Simulation summary

O-segregated Ru(0001)/TaN(0001) coincidence interface, with TaN in the WC prototype and N-terminated, solute at its lowest-energy site, one per 1.01 nm², with TaN strained 2.2% and 2.2% to fit a 16:13 surface-cell match at 13.9° rotation
functional: r2SCAN
remark: an idealized interface, with no sites tried inside the TaN
shortest O-Ru distance from the solute: 1.97 Å
Q_Bader(O solute): -0.89 e
O solute Voronoi volume: 12.5 Å3